Computed values

B₄Ni₅RhSc₂ [Cmmm] by HSE06 -> polycrystalline shear wave velocity 4.180 km/s, elastic Debye temperature θD 629.3 K
CdHgSe₃TeZn₂ [Cm] by PET-OMat-S (machine-learned potential) -> polycrystalline shear wave velocity 1.763 km/s, elastic Debye temperature θD 192.8 K